Simulation summary

Task: estimate the GGA-PBEsol result for the (11-20) surface of Cs5CuSb2 in R-3m (9.5 Å film).
Answer: electron affinity 1.99 eV

Task: estimate the HSE result for the (1 0 0) ordered AlP0.5As0.5 surface in #29 (d_slab = 13.6 Å).
Answer: electron affinity 4.01 eV

Q: What does GGA-PBEsol give for the (0 1 0) SrInClBr2 surface in #11 (d_slab = 14.1 Å)?
A: The electron affinity is 2.50 eV.

Q: What does WC give for the (0 1 0) BaCuBiTe3 surface in #11 (d_slab = 4.4 Å)?
A: The electron affinity is 2.99 eV.